Calculated properties

- Na$_4$SnPb$_3$Br$_{12}$ (sodium tin lead bromide) (space group I4/m, #87): MACE-MPA-0+D3(BJ) (machine-learned potential) (remark: without LO-TO splitting) maximum zone-center phonon frequency (no LO-TO splitting) 187 cm⁻¹
- HgGaBr4 (space group P-1), +1.5% biaxial strain in the (001) plane: HSE06+D3 longest center-to-vertex distance in the Br coordination polyhedron 2.629 Å, out-of-plane strain ε$_⊥$ for the (001) orientation -0.698 %
- Cu4Ag2Al9 (space group C2): DFT-r2SCAN V/N 14.7 Å3/atom
- Mn$_2$Pd$_4$SiGe (space group Amm2, #38), ferromagnetic (110) planes stacked antiferromagnetically: DFT-PBEsol mean density of states in a window of roughly ±0.4 eV centred on E$_F$ 0.483 states/eV per atom, largest single-site spin moment (m$_{max}$) 3.767 μ_B, energy relative to the FM-initialized state 36.86 meV per Mn atom